DFT results

## o-hafnium dioxide (Pca2₁), In_Hf defect, charge -2, spin 1/2, about C1 symmetry, nucleus: O with 3 Hf at 2.05 to 2.14 Å, 2.55 Å from the atom with the most spin
DD-PBE0 on HSE06 geometries results
remark: this charge is never the stable one; the electron may be partly the host's own
¹⁷O A_iso: -66.0 MHz
¹⁷O anisotropic HFCC A_aniso (A∥ = A_iso + 2A_aniso): -3.90 MHz
oxygen-17 quadrupole coupling constant (QCC): -0.90 MHz
Voronoi spin population of the atom: 0.056 electrons

## magnesium monoxide, Li_Mg–V_Mg center, charge 0, spin 1/2, about C2v symmetry, nucleus: O with 1 O at 1.33 Å, 1 Li at 2.07 Å and 2 Mg at 2.32 Å, with the most spin, mean of 2 alike
PBEsol on HSE06 geometries results
¹⁷O A_iso: -22.5 MHz
¹⁷O anisotropic HFCC A_aniso (A∥ = A_iso + 2A_aniso): -71.6 MHz
Voronoi spin population of the atom: 0.417 electrons

## α-Al2O3 (R-3c), interstitial Ru, charge -1, spin 1/2, about C1 symmetry, nucleus: O with 3 Al at 1.80 to 1.97 Å, 2.77 Å from the atom with the most spin
r2SCAN on HSE06 geometries results
remark: this charge is never the stable one; in a test radical the isotropic part was over 25% off the all-electron value
¹⁷O A_iso: -87.0 MHz
¹⁷O anisotropic HFCC A_aniso (A∥ = A_iso + 2A_aniso): -7.99 MHz

## hexagonal germanium oxide, N_O–N_O center, charge +1, spin 1/2, about C1 symmetry, nucleus: O with 2 Ge at 1.73 to 1.75 Å, 2.72 Å from the atom with the most spin
PBEsol on HSE06 geometries results
¹⁷O A_iso: -24.3 MHz
¹⁷O anisotropic HFCC A_aniso (A∥ = A_iso + 2A_aniso): -2.17 MHz
oxygen-17 quadrupole coupling constant (QCC): -7.35 MHz
Voronoi spin population of the atom: 0.015 electrons

## hafnium(IV) silicate (I4₁/amd), Al_Si–F_O center, charge +1, spin 1/2, about C1 symmetry, nucleus: O with 1 Si at 1.63 Å and 2 Hf at 2.13 to 2.27 Å, 2.77 Å from the atom with the most spin
PBEsol on HSE06 geometries results
¹⁷O A_iso: -3.07 MHz
¹⁷O anisotropic HFCC A_aniso (A∥ = A_iso + 2A_aniso): -7.79 MHz
oxygen-17 quadrupole coupling constant (QCC): -2.26 MHz
Voronoi spin population of the atom: 0.048 electrons

## hafnium zirconate (Pc), La_Hf–Ti_Hf center, polar orthorhombic phase, Hf and Zr in alternate (001) planes, charge 0, spin 1/2, about C1 symmetry, nucleus: O with 2 Hf at 2.05 to 2.13 Å and 1 Zr at 2.18 Å, 2.68 Å from the atom with the most spin
PBEsol on HSE06 geometries results
remark: a lower, rearranged state exists
¹⁷O A_iso: -5.31 MHz
¹⁷O anisotropic HFCC A_aniso (A∥ = A_iso + 2A_aniso): -10.4 MHz
oxygen-17 quadrupole coupling constant (QCC): 0.75 MHz
Voronoi spin population of the atom: 0.065 electrons

## beta-gallia (C2/m), Ti_Ga–V_Ga center, charge +1, spin 1/2, on the Ga site with 4 O at a mean 1.84 Å and the Ga site with 4 O at a mean 1.84 Å, about C2 symmetry, nucleus: O with 2 Ga at 1.87 to 2.03 Å and 1 Ti at 2.05 Å, 3.15 Å from the atom with the most spin, mean of 2 alike
r2SCAN on HSE06 geometries results
remark: the ground state is unsure; may be spin-contaminated; in a test radical the isotropic part was over 25% off the all-electron value
¹⁷O A_iso: 76.2 MHz
¹⁷O anisotropic HFCC A_aniso (A∥ = A_iso + 2A_aniso): 76.7 MHz

## zinc monoxide, Ag_Zn–Na_Zn center, charge -1, spin 1/2, about Cs symmetry, nucleus: O with 4 Zn at 1.96 to 1.98 Å, 4.9 Å from the atom with the most spin, mean of 2 alike
r2SCAN on HSE06 geometries results
remark: sensitive to the k-mesh; in a test radical the isotropic part was over 25% off the all-electron value
¹⁷O A_iso: -2.42 MHz
¹⁷O anisotropic HFCC A_aniso (A∥ = A_iso + 2A_aniso): -1.78 MHz

## baddeleyite (zirconium oxide), Rh_Zr defect, charge +1, spin 1, about C1 symmetry, nucleus: O with 1 Rh at 2.08 Å and 3 Zr at 2.18 to 2.32 Å, 2.08 Å from the atom with the most spin
DD-PBE0 on HSE06 geometries results
¹⁷O A_iso: -2.27 MHz
¹⁷O anisotropic HFCC A_aniso (A∥ = A_iso + 2A_aniso): -2.59 MHz
oxygen-17 quadrupole coupling constant (QCC): -4.48 MHz
Voronoi spin population of the atom: 0.017 electrons

## tetragonal SrTiO3 (I4/mcm), Os on Ti's site, charge -1, spin 1/2, about C4h symmetry, nucleus: O with 2 Ti at 1.94 to 1.98 Å and 2 Sr at 2.67 to 2.70 Å, 4.26 Å from the atom with the most spin, mean of 4 alike
HSE results
remark: some of the distortion may be the host's own
¹⁷O A_iso: -0.54 MHz
¹⁷O anisotropic HFCC A_aniso (A∥ = A_iso + 2A_aniso): -0.57 MHz
oxygen-17 quadrupole coupling constant (QCC): -1.13 MHz
η_Q: 0.03
Voronoi spin population of the atom: 0.003 electrons
N_p↑ − N_p↓ in the atom's PAW sphere: 0.002 electrons

## α-quartz silicon(IV) oxide, C_Si–Kᵢ center, charge 0, spin 1/2, about C1 symmetry, nucleus: O with 1 C at 1.31 Å and 1 Si at 1.62 Å, 1.31 Å from the atom with the most spin
r2SCAN on HSE06 geometries results
remark: in a test radical the isotropic part was over 25% off the all-electron value
¹⁷O A_iso: -81.9 MHz
¹⁷O anisotropic HFCC A_aniso (A∥ = A_iso + 2A_aniso): -15.1 MHz

## rutile (titanium(IV) oxide), F_O–F_O center, charge +1, spin 1/2, about C1 symmetry, nucleus: O with 3 Ti at 1.86 to 2.04 Å, 2.04 Å from the atom with the most spin
PBEsol on HSE06 geometries results
remark: this charge is never the stable one
¹⁷O A_iso: 3.62 MHz
¹⁷O anisotropic HFCC A_aniso (A∥ = A_iso + 2A_aniso): -1.66 MHz
Voronoi spin population of the atom: 0.010 electrons

## InGaZnO4 (P2/m), Tc on Ga's site, Ga and Zn ordered in rows, charge 0, spin 2, about Cs symmetry, nucleus: O with 2 Zn at 1.94 to 1.95 Å, 1 Ga at 2.02 Å and 1 Tc at 2.20 Å, 2.2 Å from the atom with the most spin
PBEsol on HSE06 geometries results
¹⁷O A_iso: -23.6 MHz
¹⁷O anisotropic HFCC A_aniso (A∥ = A_iso + 2A_aniso): -2.22 MHz
oxygen-17 quadrupole coupling constant (QCC): 0.68 MHz
Voronoi spin population of the atom: 0.164 electrons